First-principles data

rev-vdW-DF2 run on α-cristobalite SiO2(101) with 4.9 Q³ silanols per nm², ordered monolayer of the silanetriol C11H26O3Si (O-H* + R-Si(OH)3 → O-Si(OH)2R* + H2O, R = undecyl), molecules packed at 2.45 per nm², 1 to a cell (remark: the silanes aren't cross-linked) finished: count of tail torsion angles in the gauche state = 1 per cell, mean molecule–substrate bond count = 1 per molecule, adsorbate–surface Si–O bond length = 1.66 Å